Simulation summary

- MgZnCl$_{4}$ (magnesium zinc chloride) (C2/m), 2D sheet, 1-layer: LDA (remark: doubtful) hole effective mass m$_{h}$* harmonically averaged over directions 1.070 mₑ
- Ga$_{4}$N$_{3}$P (Cm): PBEsol (remark: doubtful: it relaxed to a cell whose proportions differ from the given one's by over 8%) computed VBM–CBM gap 0.0 eV
- AsPTa$_{2}$, slab cut parallel to the (11-20) plane, thickness of about 10 Å, with substitution of the outermost As by Bi: HSE06 (remark: doubtful: the gap is so narrow that the bands may be crossed or inverted) computed lowest direct band-gap energy E$_{dir}$ 0.140 eV
- SiC (silicon carbide) (R3m), (11-20)-oriented surface, 6.2 Å slab: revPBE (remark: doubtful: it includes the strain energy of another functional's geometry) surface energy γ 2.7 J/m^2 [expt.: SiC (phase not stated): mean surface energy 2.8 J/m² (ceramic)]
- InAlS3 (Cm), sheet, 1 layer: HSE06@PBE (remark: doubtful) VBM depth below vacuum 7.1 eV
- AlGaP$_{2}$ (aluminum gallium phosphide) (P3m1), (11-20)-oriented surface, 9.7 Å slab: HSE06@PBE VBM depth below vacuum 6.1 eV
- HfZr$_{2}$TiO$_{8}$ (hafnium zirconium titanium oxide) (I-4), Hf$_\text{Zr}^{0}$ center (8-fold site), supercell size: 24 atoms: HSE06 computed widest band gap in the vicinity of the Fermi level 5.085 eV, computed energy of the lowest unoccupied state relative to the highest occupied state 5.085 eV
- SnSiGe2 (P-4m2), neutral Si vacancy, 32-atom cell: PBEsol mean radial shift ⟨Δr⟩ of the defect's first neighbours (negative if inward) -0.409 angstrom, largest atomic shift in the host crystal 0.455 angstrom
- MgZn3S2Se2 (P3m1), In substituting for Zn (next to 4 Se), 1 in 12: TPSS (remark: doubtful: it includes the strain energy of another functional's geometry) substitution energy 1.5 eV
- WMoSe4 (P-6m2), neutral Se-on-Mo antisite, 24-atom cell, from the pure elements: LDA (remark: doubtful: it includes the strain energy of another functional's geometry) defect formation energy 5.2 eV
- SrCaTi$_{2}$O$_{6}$ (strontium calcium titanium oxide) (Fm-3m): PBE (remark: doubtful: the cell and its end members may not have kept one structure) energy relative to the composition-weighted average of SrTiO$_{3}$ and CaTiO$_{3}$ in their Pm-3m forms 2.691 meV/atom
- Al$_{2}$AsIn$_{3}$Sb$_{4}$ (R3m), (11-20)-oriented surface, 8.9 Å slab: PBE+D3(BJ) VBM depth below vacuum 4.7 eV
- ScTi$_{3}$N$_{4}$ (scandium titanium nitride) (Pm-3m): rSCAN density of states within about 0.4 eV of the Fermi energy 0.375 states/eV per atom
- Ga$_{2}$SSe (C2/m), 2D sheet, 2-layer stack: PBE+D3(BJ) energy of cleavage 0.3 J/m^2
- InGaN$_{2}$ (indium gallium nitride) (P3m1): LDA length of lattice vector a 3.319 angstrom, c-axis length 16.35 angstrom
- CoNiZrTiO6 (R3): CHGNet 0.3.0 (machine-learned potential) Voigt–Reuss–Hill shear modulus 39.26 GPa, Young's modulus (Voigt–Reuss–Hill average) 105.9 GPa, elastic constant C$_{11}$ 197.6 GPa, elastic constant C$_{12}$ 112.3 GPa, elastic constant C$_{13}$ 78.79 GPa, elastic constant C$_{33}$ 144.3 GPa
- TaMoN$_{2}$ (tantalum molybdenum nitride) (P-3m1): PET-OMAD-S (machine-learned potential) bulk elastic modulus 335 GPa
- CuBi (P63/mmc), Mg substituting for Bi, 1 in 16: PBEsol substitution energy -0.3 eV
- LiCoPO$_{4}$ (lithium cobalt phosphate) (I-4), (100)-oriented surface, 4.8 Å slab: PBEsol (remark: doubtful) surface energy γ 0.6 J/m^2
- Ge$_{2}$PbSi (P-4m2), Sb$_\text{Si}$ center, 1-in-8 replacement: PBE (remark: doubtful: it includes the strain energy of another functional's geometry) substitution energy 0.2 eV
- Li2SnN2 (P-3m1), (11-20) surface, 8.1 Å film: HSE06 electron affinity 3.3 eV
- TiVO$_{4}$ (titanium vanadium oxide) (P-42$_{1}$m): WC net spin moment 0.2 μ_B/atom
- α-MoO3 (Pnma): r2SCAN+rVV10 computed VBM–CBM gap 2.0 eV [expt.: band gap 2.9 eV]
- α-germanium(IV) nitride: HSE06 computed widest band gap in the vicinity of the Fermi level 3.737 eV, computed energy of the lowest unoccupied state relative to the highest occupied state 3.737 eV
- Hf$_{3}$S$_{4}$ (hafnium sulfide) (C2/m), (001)-oriented surface, 16.9 Å slab: PBE (remark: doubtful: it includes the strain energy of another functional's geometry) surface energy γ 0.5 J/m^2
- Co-Pt-Ni compound CoPt$_{2}$Ni (Pmmm), (110)-oriented surface, 6.4 Å slab: EAM (force field) surface energy γ 2.4 J/m^2
- rock-salt titanium monocarbide (Fm-3m), (110)-oriented surface, 6.1 Å slab: LDA density of states within about 0.2 eV of the Fermi energy 0.245 states/eV per atom
- TaRuO$_{4}$ (tantalum ruthenium oxide) (Cmmm), (100)-oriented surface, 12.8 Å slab: LDA work function Φ 5.0 eV
- W-Mo compound WMo (Cmmm): PBEsol mean atomic volume 15 A^3/atom
- CdSeTeZn (R3m), (11-20)-oriented surface, 4.3 Å slab: r2SCAN VBM depth below vacuum 5.8 eV
- LaMn$_{2}$Ir$_{2}$As$_{12}$ (lanthanum manganese iridium arsenide) (C2/m): PBE mean atomic volume 18 A^3/atom
- BiSbTe$_{3}$ (Immm), (100)-oriented surface, 6.8 Å slab: PBE computed VBM–CBM gap 0.0 eV